DFT results

Ac4GeTe3 [Cmmm], wavelength: 633, thickness: 10
functional: r2SCAN+rVV10, for the best-conducting or the mean polarisation
remark: above a zero of ε1 at 1.28 eV that is too damped to count
lowest plasmon energy for the most conductive or the average polarisation: 11.40 eV

Hf2GaSb3 [P-4m2, tetragonal], wavelength: 633, thickness: 10
functional: r2SCAN+rVV10, for the best-conducting or the mean polarisation
remark: above a zero of ε1 at 1.41 eV that is too damped to count
lowest plasmon energy for the most conductive or the average polarisation: 17.16 eV